DFT results

rock-salt HfN(100) surface [Fm-3m]
functional: r2SCAN
remark: on (100), nearest to Hf and N
r2SCAN E_act for H2O_ads dissociation: 0.41 eV
ETS for H2O dissociation in r2SCAN: -0.434 eV
r2SCAN energy of H2O fragments coadsorbed on neighboring sites: -0.80 eV